DFT results

Ca₅Pt₂ in C2/c, relaxed using the r2SCAN functional, b the shortest axis and a the longest by LAK + Boltzmann transport with a constant relaxation time (remark: the same calculation in r2SCAN missed its lab check on Hall coefficients for a constant mean free path) → direction-averaged initial slope dρ_H/dB of the ordinary Hall resistivity at 295 K (negative if electron-like) -3.32 ×10⁻¹⁰ m³/C
bare TiN(100), MoCl5 adsorbed on a full inhibitor layer of pivalic acid (bound by tBuCOOH → C5H9O2* + ½ H2; 3.9 per nm²), 1.78 nm² cell, gas at 10 Pa by transition-state theory on optB88-vdW//r²SCAN+rVV10 (remark: not checked against measurements; each molecule is taken to wait as the bound ion; the adsorbed precursor is ionized, so this holds only at about one per cell; the reference layer relaxed to a lower form; with estimated vibrations) → log10 of the equilibrium fractional coverage by the intact molecule at 400 °C, ignoring reactions -2.9
pseudomorphic Pb on monolayer MoS2 by DFT (PBEsol) (remark: the same calculation in r2SCAN+rVV10 missed its lab check on wetting) → layer 1 addition energy per atom, relative to the equilibrium bulk metal (negative: wets) 0.56 eV, energy change per atom on transferring metal from its unstrained bulk to monolayer 2 0.13 eV, energy change per atom on transferring metal from its unstrained bulk to monolayer 3 0.22 eV, γ(1 ML/substrate) − γ(bare substrate), with μ_metal = E_bulk 1.04 J/m2
amorphous 2:1:3 indium-gallium-zinc oxide, O atom (neighbours Zn at 1.94 Å (which has 4 O), Zn at 2.02 Å (4 O), In at 2.05 Å (5 O); 2.37 Å from the defect) at interstitial H (charge -1; as H on metal; nearest metals Zn at 1.6 Å, Zn at 1.9 Å, Zn at 2.1 Å, Zn at 2.3 Å and Zn at 3.0 Å) by HSE06 on r²SCAN geometries (remark: such values missed their lab check; a learned potential made the glass; usually not the lowest form at this charge) → ¹⁷O quadrupolar coupling constant C_Q 3.94 MHz, asymmetry ηQ of the quadrupole coupling tensor 0.18
Al_Ti in a-TiN, average over sites by RPBE on r²SCAN geometries (remark: not checked against measurements; a learned potential made the glass) → substitution energy relative to bulk Al and bulk Ti 1.35 eV
amorphous-phase In₂O₃, O atom (bonded to 4 In; 2.90 Å from the defect) at interstitial H (charge +1; as a hydroxyl; nearest metals In at 2.5 Å, In at 2.6 Å, In at 2.7 Å, In at 2.8 Å and In at 3.0 Å) by HSE06 on r²SCAN geometries (remark: such values missed their lab check; a learned potential made the glass) → ¹⁷O quadrupolar coupling constant C_Q 2.39 MHz
parallel bilayer of InSe in AbbA AbbA stacking, -1% in-plane biaxial strain, sites labeled bottom to top, uppercase for anions and lowercase for cations by optB86b-vdW (remark: not checked against measurements; sensitive to the choice of valence shells) → ΔE_stack w.r.t. AbbA BccB 87.73 meV per unit cell, interlayer gap Δz between the interfacial atomic planes 3.761 Å
monoclinic P21/c Hf₀.₅Zr₀.₅O₂ with 6.25% cation-site Yb doping and 1.56% of O sites vacant for charge compensation, relaxed lattice parameters and positions (zero stress), one Hf₁₅Zr₁₅Yb₂O₆₃ SQS, no configurational averaging by DFT (r2SCAN) → average low-frequency dielectric constant at constant strain 18.6, smallest principal static relative permittivity, strain-clamped 15.6, intermediate principal static dielectric constant at constant strain 19.4, maximum principal static dielectric constant, strain-clamped 20.8
surface reaction CH₃C(C)CH_ads → CH₃CC_ads + CH_ads on RuAl(100), Al termination by RPBE//rev-vdW-DF2 → transition-state energy relative to the adsorbed reactant 1.83 eV
OCHNCHO/Cu(111) by rev-vdW-DF2 → net Bader charge of the adsorbate -0.62 e, ΔΦ upon adsorption (1 adsorbate per 0.9 nm²) -0.90 eV, highest harmonic vibrational frequency of the adsorbate 2905 1/cm
first intermediate in the aqueous cleavage of the Ge-O bond of Ge(OH)2F-OSiH3 (a cluster model of SiGe's oxide) by H3PO4, 3 further explicit waters, etchant at 1 mol/L, associative path; at this point: adduct by B3LYP-D4/C-PCM → Ge-O bond distance (bond to the leaving group) 1.806 Å
an extra Mg atom in densified amorphous SiO2, charge 0, mean over cells' lowest sites by DD-PBE0 on r²SCAN geometries (remark: not checked against measurements; the glass is a bond-switching model) → solution energy relative to an isolated Mg atom -1.01 eV
amorphous InGaZnO₄ with a low mass density of 5.24 g cm⁻³, O atom (bonded to 2 In and 1 Zn; 3.59 Å from the defect) at an O vacancy holding one H (charge -1; as H on metal; the missing O was bonded to 2 In and 2 Zn; nearest metals In at 1.7 Å, Zn at 1.8 Å, In at 2.1 Å, Zn at 2.3 Å and Ga at 3.4 Å) by DFT (r2SCAN) (remark: not checked against measurements; a learned potential made the glass; it may ionize in a larger cell; metals trap two of the electrons, and in HSE06 such forms are almost never as stable as charge +1; without the cell's charged background, about 0.2 eV higher per unit of positive charge; with the core hole its sign may differ) → initial-state oxygen 1s core-electron binding energy minus its mean value in the film without defects -1.09 eV, O 1s binding energy shift without final-state effects, relative to the same atom in the absence of the defect -0.35 eV
5-layer stack of MoS2 in AbA BcB CaC AbA CaC stacking, bottom-up stacking notation, uppercase anions by rev-vdW-DF2 (remark: not checked against measurements) → change in average atomic-site electrostatic potential from layer 1 to layer 2 (numbered from the bottom up) -52.9 mV, change in average atomic-site electrostatic potential from layer 2 to layer 3 (numbered from the bottom up) -63.0 mV, change in average atomic-site electrostatic potential from layer 3 to layer 4 (numbered from the bottom up) -61.5 mV, change in average atomic-site electrostatic potential from layer 4 to layer 5 (numbered from the bottom up) 51.1 mV
amorphous Al₂O₃ with 7.2 OH/nm², reaction O-H* + HfCp2Me2 → O-Hf(C5H5)2Me* + CH4 (HfCp2Me2 = bis(cyclopentadienyl)dimethylhafnium), A = 1.11 nm² per cell by HSE06-D3(BJ)//r²SCAN+rVV10 (remark: r2SCAN+rVV10 missed its lab check on barriers; includes a surface proton's move; one patch of a glass that a learned potential made; the slab has a lower form) → activation energy from the adsorbed state 0.33 eV
electron-induced heterolytic cleavage AlF₂Cl → AlFCl⁺ + F⁻ in the gas phase by ωB97M-V//ωB97X-D3(BJ) (remark: not checked against measurements) → thermochemical threshold at 0 K 11.41 eV
amorphous 3:1:2 indium-gallium-zinc oxide, In atom (bonded to 5 O; 3.98 Å from the defect) at an O vacancy (charge 0; the missing O was bonded to 2 In, 1 Ga and 1 Zn; nearest metals In at 1.5 Å, In at 1.7 Å, Ga at 2.3 Å, Zn at 2.9 Å and Ga at 3.4 Å) by DFT (r2SCAN) (remark: not checked against measurements; a learned potential made the glass; includes a lasting rearrangement of the glass; with the core hole its sign may differ) → initial-state indium 1s core-electron binding energy minus its mean value in the film without defects -0.04 eV, In 1s binding energy shift without final-state effects, relative to the same atom in the absence of the defect 0.05 eV
the reaction Ru(C6H6)(chd)* → Ru(C6H6)* + chd* on Ru(0001) precovered with 7.5 H per nm², 1.59 nm² cell, chd: 1,3-cyclohexadiene by harmonic transition-state theory on RPBE//rev-vdW-DF2 (remark: only an estimate, as no saddle converged; may be too fast, as any rise to the separated fragments isn't counted) → log10 of the reactive sticking probability at 300 °C, assuming no blocking by the layer -36.9
CH₄ adsorbate on Si(111) with a complete Si–H termination layer, molecularly adsorbed at 0.87 per nm² by CCSD(T)-corrected RPA+rSE//r²SCAN+rVV10 (remark: not checked against measurements) → electronic adsorption energy ΔE_ads, exothermic negative -0.08 eV
the aqueous cleavage of the Si-O bond of Si(OH)2F-OSiH3 (a cluster model of SiO2) by HF, 3 further explicit waters, etchant at 1 mol/L, associative path by LC-ωPBE-D3(BJ)/SMD//B3LYP-D4 (remark: this method missed its lab check) → maximum Gibbs energy rise from the reactants or any minimum to a later transition state at 25 °C 47.3 kJ/mol, log10(k_Eyring/s⁻¹) per bond at 25 °C with 1 mol/L etchant 4.5
gas-phase dissociation GeCl2(NEt2)⁻ → GeCl(NEt2)⁻ + Cl by ωB97M-V//ωB97X-D3(BJ) (remark: not checked against measurements) → 0 K dissociation energy 4.49 eV
wurtzite ZnO(0001) capacitor with short-circuited Au(111) electrodes, 8 cation layers thick, fcc Au strained to match the film, abrupt interfaces, single domain by PBEsol on r²SCAN+rVV10 geometries (remark: the same calculation in HSE06 missed its lab check; an electrode reconstructed; carriers spilled into the film in r2SCAN+rVV10, so barriers and fields reflect a pinned band edge, not the interface) → EC − EF at the interface that the polarisation points away from 0.18 eV, electron barrier Φe at the interface with positive bound polarization charge -0.26 eV, p-type SBH (polarization away from the interface) 0.53 eV, depth of the valence-band maximum below the electrode Fermi level (P toward the interface) 0.98 eV
aqueous-phase Si–O bond scission in the SiO₂ model cluster Si(OH)₂F-OSi(OH)₃ by H2O with the assistance of ethylenediamine (EDA), 1 M etchant, 3 more waters treated explicitly, associative channel by ωB97M-V/C-PCM//B3LYP-D4 (remark: this method missed its lab check; the change with temperature is unreliable) → log10(k_Eyring/s⁻¹) per bond at 80 °C with 1 mol/L etchant 7.6
amorphous In-Ga-Zn oxide (In:Ga:Zn = 5:1:6), O atom (bonded to 1 In and 3 Zn; 3.26 Å from the defect) at an O vacancy (charge +2; the missing O was bonded to 1 In and 3 Zn; nearest metals Zn at 2.0 Å, In at 2.3 Å, Zn at 2.4 Å, Zn at 2.5 Å and In at 3.6 Å) by DFT (r2SCAN) (remark: such values missed their lab check; a learned potential made the glass) → ¹⁷O quadrupolar coupling constant C_Q 2.48 MHz, asymmetry ηQ of the quadrupole coupling tensor 0.30
(Zn, Ta)-codoped w-AlN with Zn on 16.7% and Ta on 8.33% of cation sites, zero stress, single Al₃₆Zn₈Ta₄N₄₈ SQS, monodomain state by DFT (PBEsol) (remark: not checked against measurements) → elastic stiffness C11 326 GPa, elastic stiffness C12 134 GPa, elastic stiffness C13 112 GPa, elastic stiffness C33 300 GPa, elastic stiffness C44 91 GPa
bare Pt(111), reaction HfCl4 → HfCl3* + Cl* at a full inhibitor layer of trimethoxy(propyl)silane (bound by Si(nPr)(OMe)3 → SiC6H15O3* + ½ H2; 1.8 per nm²), 1.67 nm² cell, gas at 10 Pa by transition-state theory on rev-vdW-DF2//r²SCAN+rVV10 (remark: not checked against measurements; from a constrained structure, not a true saddle; the top may be a constrained point on the way into the layer; with estimated vibrations) → Arrhenius parameter Ea for the rate constant from the adsorbed state at 250 °C 0.66 eV, lg(k/s⁻¹) for the reaction starting from the adsorbed state, 250 °C 7.1, log10(k_rev/s⁻¹) at 250 °C 9.9, log10 of the site-normalised forward rate (s⁻¹) at 250 °C, reverse step neglected 3.8
stack of monoclinic HfO2(001) between TaC(001) electrodes, interface #2 by DFT (r2SCAN) (remark: one small model of the interface; the same calculation in HSE06 failed its lab check on electron barriers) → p-type Schottky barrier height (Fermi level to oxide VBM) 3.90 eV
aqueous conversion of [SiO(C2H3NO2)(OH)2]²⁻ (tetrahedral, singlet, ligand bound by 1 O on N) to [Si(C2H3NO2)(OH)4]²⁻ (trigonal bipyramidal, singlet, ligand bound by 1 O on N), balanced by liquid water; ligand, in any protonation state: acetohydroxamate by ωB97M-V/SMD//B3LYP-D4 with 12 explicit outer waters and a learned potential's vibrations (remark: not checked against measurements; unsure by about 10 kJ/mol) → standard ΔG at 25 °C 26.0 kJ/mol
amorphous HfO₂ with 6.7 OH/nm², reaction O-H* + MoCl5 → O-MoCl4* + HCl at a full inhibitor layer of butylphosphonic acid (bound by BuPO3H2 + OH* → PC4H10O3* + H2O; 3.3 per nm²), less one molecule per cell,, A = 1.19 nm² per cell by rev-vdW-DF2//r²SCAN+rVV10 (remark: not checked against measurements; a product has no bond to the surface, and might desorb; one patch of a glass that a learned potential made; the separated products may be too high) → ΔE_rxn (separated reactants → separated products) -0.77 eV
Ni in Fm3̄m, silver impurity atom on the (111) facet, Ag adsorbed at a terrace fcc site, one atom every 7.3 Å along the step direction, unreconstructed stepped (332) surface with 11.3 Å wide terraces separated by close-packed, {111}-microfaceted B steps by DFT (PBEsol) → local magnetic moment on Ag 0.0 Bohr magnetons
amorphous SrTiO3, reaction Ti-O + H2O → Ti-OH + H-O of one molecule with one Ti-O bond, at one 1.83 Å bond picked as typical, with the attacked Ti bonded to 5 O, and the leaving O to 2 Ti and 2 Sr at angles of 90°, 94° and 129° to the bond by transition-state theory on r²SCAN+rVV10 (remark: not checked against measurements; a learned potential made the glass; other bonds change too; may be several orders of magnitude too high; the search is unsure in glasses with a metal; includes the molecule's move from another atom, where it may react more easily; the attacked bond doesn't fully break; no tunnelling or back reaction) → log10(k/s⁻¹) at 25 °C, with the molecule already next to the bond -2.6
bilayer of WSSe (Se-W-S from the bottom) on WSe2 midway between AbA BcB and AbA CaC stacking, stacking listed bottom to top, anions in uppercase, layers strained to a common in-plane lattice constant by DFT-LDA (remark: not checked against measurements) → stacking energy relative to AbA BcB 17.05 meV per unit cell, interlayer gap Δz between the interfacial atomic planes 3.248 Å, dipole potential step (upper vacuum relative to lower vacuum) -686.5 mV